First-principles data

α-Al2O3 (0001) (hydroxylated, bridging OH: 15.3 nm⁻²), Al atom (bonded to 4 Cl) of intact adsorbed Al2Cl6, θ = 0.73 nm⁻²; r²SCAN+rVV10 (remark: partly dissociated, with a bond stretched by over 18%); distance from Al to its nearest bonded Cl neighbour: 2.09 Å; largest bonded Al–Cl distance: 2.25 Å; Δz above the uppermost heavy atom of the adsorbate-free surface: 3.7 Å